DFT results

r2SCAN run on triclinic FeGa8B8F31 in P1 finished: shear modulus = 4 GPa, Young's modulus = 11 GPa